First-principles data

Within optB86b-vdW on r2SCAN geometries, Ca impurity in Nb₄N₃ (I4/mmm) (Δμi ≤ 0 and vacancy E_f ≥ 0 as the only bounds on the rich limits, no limits from other compounds) (remark: the same calculation in r2SCAN missed its lab check) is found to have a Nb-rich equilibrium activation enthalpy of diffusion via V_Nb, with its most stable site as the zero of energy of 5.39 eV and an equilibrium activation energy Q for diffusion via Nb vacancies in the N-rich limit, measured from its lowest-energy site of 3.38 eV.